Calculated properties

Q: What does DFT (r2SCAN) give for a (0001)-oriented MAX-phase Ti₂GeC surface?
A: The surface energy γ is 2.63 J m⁻².

Task: estimate the r2SCAN+rVV10 result for a (211̄)-oriented Ti₅N₂ surface (C2/c).
Answer: surface energy γ 2.64 J m⁻²

Task: estimate the DFT (r2SCAN) result for a (111)-oriented Sc₁₂Co₆In surface (Im3̄).
Answer: surface energy γ 1.47 J m⁻²

Task: estimate the DFT (r2SCAN) result for a (111)-oriented ScHfSi₂ surface (Amm2).
Answer: surface energy γ 1.49 J m⁻²

Q: What does DFT (r2SCAN) give for a (100)-oriented V₃Co₂₀B₆ surface (Fm3̄m)?
A: The surface energy γ is 2.90 J m⁻².

Task: estimate the r2SCAN+rVV10 result for a (100)-oriented Ba₂Bi₂O₅ surface (P2₁/c).
Answer: surface energy γ 0.48 J m⁻²

Task: estimate the DFT (r2SCAN) result for a (111)-oriented SrAu₂Ga₂ surface (P4/nmm).
Answer: surface energy γ 0.89 J m⁻²

Task: estimate the r2SCAN+rVV10 result for the (10-11) surface of TaSe7F48 (R-3).
Answer: surface energy γ 0.06 J m⁻²

Q: What does DFT (r2SCAN) give for a (112)-oriented Mn₃Al₅ surface (I4/mmm)?
A: The surface energy γ is 1.52 J m⁻².

Task: estimate the DFT (r2SCAN) result for the (10-14) surface of Sc2Cu17 (R-3m).
Answer: surface energy γ 1.64 J m⁻²

Task: estimate the r2SCAN+rVV10 result for a (21̄1̄6)-oriented CuUF₆ surface (R3̄).
Answer: surface energy γ 0.36 J m⁻²

Task: estimate the DFT (r2SCAN) result for a (113̄)-oriented Ba₃MoO₆ surface (P2₁/c).
Answer: surface energy γ 0.62 J m⁻²

Q: What does DFT (r2SCAN) give for a (011)-oriented Y₂NbCo₂ surface (Immm)?
A: The surface energy γ is 1.41 J m⁻².

Task: estimate the DFT (r2SCAN) result for a (112̄3)-oriented Nd₂Fe₄Co₁₃ surface (R3m).
Answer: surface energy γ 1.99 J m⁻²

Task: estimate the DFT (r2SCAN) result for the (0001) surface of CaTiTeO6 (P312).
Answer: surface energy γ 0.90 J m⁻²

Task: estimate the DFT (r2SCAN) result for a (101̄3)-oriented alpha-Zr surface (P6₃/mmc).
Answer: surface energy γ 1.89 J m⁻²
In experiments on Zr (α (hcp), P63/mmc), the mean surface energy is 1.9 J/m².

Task: estimate the r2SCAN+rVV10 result for a (150)-oriented SrPtSi₂ surface (Cmcm).
Answer: surface energy γ 1.16 J m⁻²

Q: What does DFT (r2SCAN) give for a (010)-oriented In₂Ti₂O₇ surface (C2/m)?
A: The surface energy γ is 1.17 J m⁻².

Q: What does r2SCAN+U give for the (02-1) surface of Ba8Ca7CdMo8F56 (P1)?
A: The surface energy γ is 0.50 J m⁻².

Task: estimate the DFT (r2SCAN) result for a (11̄0)-oriented LiSr₃Pd surface (P1̄).
Answer: surface energy γ 0.38 J m⁻²

Q: What does DFT (r2SCAN) give for a (112)-oriented Mg₈Pd₄₀Sb₇P surface (I4/mmm)?
A: The surface energy γ is 1.44 J m⁻².

Q: What does DFT (r2SCAN) give for a (101)-oriented Pd₅SnSi surface (P4/mmm)?
A: The surface energy γ is 1.54 J m⁻².

Task: estimate the DFT (r2SCAN) result for a (221)-oriented Ta₂WB₂ surface (P4/mbm).
Answer: surface energy γ 3.74 J m⁻²

Task: estimate the DFT (r2SCAN) result for a (210)-oriented Cd₄BeTe₅ surface (I4̄).
Answer: surface energy γ 0.29 J m⁻²

Task: estimate the r2SCAN+rVV10 result for a (201)-oriented LiGe₂Te₃ surface (Pnma) (remark: perhaps lowered by a distortion).
Answer: surface energy γ 0.34 J m⁻²

Task: estimate the DFT (r2SCAN) result for a (101)-oriented La₂Mn₃ZnGe₄ surface (P4₂/mcm).
Answer: surface energy γ 1.13 J m⁻²

Task: estimate the DFT-PBEsol result for the (210) surface of Mo2IrB2 (Pnnm).
Answer: surface energy γ 3.29 J m⁻²

Q: What does DFT (r2SCAN) give for the (110) surface of NbSe4 (P4/mcc)?
A: The surface energy γ is 0.03 J m⁻².

Task: estimate the r2SCAN+rVV10 result for the (100) surface of Mn3FeGe2 (Amm2) (no spin).
Answer: surface energy γ 1.79 J m⁻²

Q: What does DFT (r2SCAN) give for a (023)-oriented Y₄AgS₂ surface (Cmcm)?
A: The surface energy γ is 1.01 J m⁻².

Q: What does DFT (r2SCAN) give for a (100)-oriented Hg₂CdSeS₂ surface (Cm)?
A: The surface energy γ is 0.23 J m⁻².

Q: What does DFT (r2SCAN) give for a (120)-oriented ordered In₀.₅Ga₀.₅N surface (Pna2₁)?
A: The surface energy γ is 1.61 J m⁻².